Calculated properties

According to GGA-PBEsol, Ti<sub>2</sub>NbSn (Ama2) (same cell size and shape as Ti<sub>2</sub>VSn) (remark: doubtful) has an electron-phonon coupling strength λ of 1.303 and a 300 K electron mean free path of 0.923 nm.

At the GGA-PBEsol level, CuAl7 (Fm-3m) shows an electron-phonon coupling strength λ of 0.438 and a 300 K electron mean free path of 12.81 nm.

According to r²SCAN, L12 PtPd<sub>3</sub> has an electron-phonon coupling strength λ of 0.451 and a 300 K electron mean free path of 6.388 nm.

According to GGA-PBEsol, Ta3Ru (Cmcm) has an electron-phonon coupling strength λ of 0.267 and a 300 K electron mean free path of 11.54 nm.

According to GGA-PBEsol, TaWTi (Amm2) (same cell size and shape as TaWMo) has an electron-phonon coupling strength λ of 0.705 and a 300 K electron mean free path of 3.563 nm.

According to r²SCAN, La<sub>2</sub>ScGe<sub>2</sub> (Immm) has an electron-phonon coupling strength λ of 0.302 and a 300 K electron mean free path of 4.458 nm.

At the GGA-PBEsol level, Cu<sub>3</sub>Cd (Pm-3m) shows an electron-phonon coupling strength λ of 0.224 and a 300 K electron mean free path of 21.82 nm.

According to GGA-PBEsol, Zr<sub>2</sub>MgAl (Cmmm) (same cell size and shape as Zr<sub>2</sub>ZnAl) has an electron-phonon coupling strength λ of 0.523 and a 300 K electron mean free path of 4.558 nm.

At the r²SCAN level, Ge<sub>3</sub>C (R3m) (uniaxial strain ε = -1.5% along [11-20]) (remark: doubtful) shows an electron-phonon coupling strength λ of 0.199 and a 300 K electron mean free path of 12.36 nm.

According to r²SCAN, infinite-layer SrCuO<sub>2</sub> (uniaxial strain ε = +1.2% along [110]) has an electron-phonon coupling strength λ of 0.158 and a 300 K electron mean free path of 18.53 nm.

At the GGA-PBEsol level, PdNi<sub>3</sub>Si<sub>4</sub> (Amm2) ((100) plane strained biaxially by -2%) shows an electron-phonon coupling strength λ of 0.243 and a 300 K electron mean free path of 13.47 nm.

At the GGA-PBEsol level, Zn<sub>3</sub>Ag (Cmmm) shows an electron-phonon coupling strength λ of 0.408 and a 300 K electron mean free path of 15.79 nm. Experimentally, Ag0.25Zn0.75 (alloy, P63/mmc) has an electron–phonon coupling constant of 0.312.

At the r²SCAN level, Mg3Rh2Ni (Cmmm) shows an electron-phonon coupling strength λ of 0.140 and a 300 K electron mean free path of 19.03 nm.

At the r²SCAN level, TiTa2Mo (F-43m) (on the lattice of TiV2Mo) shows an electron-phonon coupling strength λ of 1.028 and a 300 K electron mean free path of 3.224 nm.

According to r²SCAN, WV<sub>3</sub>N<sub>4</sub> (Pmm2) (same cell size and shape as WMo<sub>3</sub>N<sub>4</sub>) has an electron-phonon coupling strength λ of 0.248 and a 300 K electron mean free path of 7.190 nm.

According to r²SCAN, Nb<sub>6</sub>RuAu (Pm-3) has an electron-phonon coupling strength λ of 0.488 and a 300 K electron mean free path of 3.474 nm.

At the GGA-PBEsol level, RuNi2Cu (P-6m2) (-2.25% uniaxial strain along [1-100], other dimensions held) shows an electron-phonon coupling strength λ of 0.263 and a 300 K electron mean free path of 8.576 nm.

According to r²SCAN, ZrNbVN<sub>3</sub> (Cm) has an electron-phonon coupling strength λ of 0.361 and a 300 K electron mean free path of 3.748 nm.

According to r²SCAN, ScAl<sub>2</sub>Si (Cmcm) has an electron-phonon coupling strength λ of 0.408 and a 300 K electron mean free path of 7.183 nm.

According to r²SCAN, ScW<sub>2</sub>B<sub>4</sub> (Immm) has an electron-phonon coupling strength λ of 0.369 and a 300 K electron mean free path of 11.55 nm.

According to r²SCAN, TaHfV<sub>2</sub>N<sub>4</sub> (Pmm2) has an electron-phonon coupling strength λ of 0.409 and a 300 K electron mean free path of 3.119 nm.

According to r²SCAN, ordered Ba<sub>0.5</sub>Sr<sub>0.25</sub>Ca<sub>0.25</sub> (Pmmm) has an electron-phonon coupling strength λ of 0.315 and a 300 K electron mean free path of 7.684 nm.

At the r²SCAN level, Ru2PdAl3 (Cmmm) shows an electron-phonon coupling strength λ of 0.103 and a 300 K electron mean free path of 38.09 nm.

According to r²SCAN, Ta<sub>6</sub>MoRh (Cmmm) has an electron-phonon coupling strength λ of 0.445 and a 300 K electron mean free path of 7.402 nm.